Calculated properties

Crystal	Case	Method	Remark	Result
elementary step H2* → 2H* on Ru(0001) in the presence of 2.9 PF3* per nm²	slab cell with a surface area of 1.02 nm²	r2SCAN+rVV10//rev-vdW-DF2	the same calculation in rev-vdW-DF2 missed its lab check on clean surfaces' barriers	activation energy from the adsorbed reactant 0.02 eV; activation energy of the reverse reaction from the separately adsorbed products 0.66 eV; transition-state energy relative to the gas-phase reactant -0.67 eV; ETS(covered) − ETS(clean), both relative to the gas phase 0.00 eV
reaction Rh(C2H4)2(acac)* → Rh(C2H4)(acac)* + C2H4* on Rh(211) precovered with 4.5 Si per nm²	1.78 nm² cell, acac: acetylacetonate	optB88-vdW//rev-vdW-DF2	the same calculation in rev-vdW-DF2 missed its lab check on clean surfaces' barriers	activation energy from the adsorbed reactant 0.82 eV; transition-state energy relative to the gas-phase reactant -2.08 eV
loss of one H atom from adsorbed HCHO to the Mo(110) surface, leaving HCO* and H*, at an oxygen precoverage of 10.7 atoms per nm²	slab cell with a surface area of 1.12 nm²	rev-vdW-DF2	this method missed its lab check on clean surfaces' barriers; the layer has a lower arrangement that the search missed	activation energy from the adsorbed reactant 0.85 eV; ETS(covered) − ETS(clean), both relative to the gas phase 0.82 eV
the reaction AlH3(N(CH3)3)* → AlH3* + N(CH3)3* on Ir(111) precovered with 3.1 acac per nm²	1.61 nm² cell, acac: acetylacetonate	r2SCAN+rVV10//rev-vdW-DF2	the same calculation in rev-vdW-DF2 missed its lab check on clean surfaces' barriers; a bond is so stretched that an adsorbate may be little more than its pieces; the layer rearranges into a higher form than its reference, and a lower one may exist; an adsorbed state may be short-lived; it may split as it lands; the layer has a lower arrangement that the search missed; the barrier may be far too high, as the path may not begin at the reactant's lowest pose; the search may have missed a lower arrangement of the layer; only an estimate, as no saddle converged	activation energy from the adsorbed reactant 1.76 eV